1. triclinic Al4Ni4CoTi (P1), neutral point defect V(Ni) (next to 6 Al and 2 Ti), 30-atom supercell, elemental reference states: LDA (remark: doubtful: it includes the strain energy of another functional's geometry) formation enthalpy 1.6 eV
2. VFe6Ir (P4/mmm), neutral Fe-on-V antisite, 32-atom cell, from the pure elements: r2SCAN (remark: doubtful) formation enthalpy 0.3 eV
3. orthorhombic WV15 (Cmmm), neutral point defect Vac(V) (site 1 of 7), 32-atom supercell, W-rich conditions: PET-OMAD-S (machine-learned potential) formation enthalpy 2.4 eV
4. monoclinic Rh2MnTeO8 (P2/m), neutral point defect He(i), 24-atom supercell, elemental reference states: PBEsol (remark: doubtful) formation enthalpy 1.6 eV